Simulation summary

crystal  symmetry  functional  result
ordered In0.75Ga0.25Se  R3m, no. 160  r2SCAN+D3(BJ)  lattice constant a 3.951 Å; lattice constant c 50.16 Å; density 5.362 g/cm³; mean distance to the nearest neighbour 2.599 Å
ordered PbSnTe0.5SSe0.5  Cm, no. 8  DFT (r2SCAN)  highest zone-centre vibration of the computed cell 190.0 cm⁻¹; energy of mixing from Pb2Sn2S3Se and Pb2Sn2Te3Se in the Cm structure 13.51 meV/atom